First-principles data

LAK on r²SCAN geometries gives an In atom (neighbours O at 2.03, 2.08, 2.09, 2.25 and 2.49 Å; nearest metal Ga at 3.23 Å; 4.23 Å from the defect) at an O vacancy (charge +1; the missing O was bonded to 1 In, 2 Ga and 1 Zn; nearest metals Ga at 1.8 Å, Zn at 2.1 Å, In at 2.3 Å, Ga at 2.3 Å and Ga at 3.4 Å) in amorphous form of InGaZnO₄ (remark: a learned potential made the glass; it may ionize in a larger cell; this form is never the stable one in HSE06) a net s spin on the atom (in its PAW sphere) of 0.008 electrons, a net p spin on the atom (in its PAW sphere) of 0.004 electrons and a net d spin on the atom (in its PAW sphere) of 0.000 electrons.